formula; case; theory; theoretical band gap [eV]
Au₆Ag₅In; (001)-oriented film, t_film ≈ 12 Å, surface ∥ parent {110}_tet, Pd replacing the outermost Au; HSE06; 0.0